According to r2SCAN with HSE06's shift, melt-quenched amorphous As$_{0.39}$S$_{0.33}$Sb$_{0.28}$ (remark: a learned potential made the glass; this method failed a lab check: Tauc gap, between like materials) has a calculated Tauc-plot optical bandgap of 0.981 eV.
According to r2SCAN with HSE06's shift, amorphous Y46Zr30Ta24 oxide (remark: a learned potential made the glass) has a calculated Tauc-plot optical bandgap of 5.08 eV and a n(633 nm) of 2.072.
According to a learned potential, melt-quenched amorphous Te$_{0.68}$Ge$_{0.2}$Ga$_{0.12}$ has a density of 5.309 g/cm³, an atomic number density of 29.16 atoms/nm³ and an average coordination of 2.806.
According to r2SCAN, melt-quenched amorphous Hf$_{0.59}$Al$_{0.3}$Ta$_{0.11}$O$_{1.91}$ (remark: a learned potential made the glass) has a total dielectric constant (electronic + ionic) of 15.4.